Simulation summary

Compound & Symmetry & Method & Daylight transmission through a film of thickness 10 nm [%] \\
\hline
Ta2Nb3 & I4/mmm, #139 & r²SCAN & 30 \\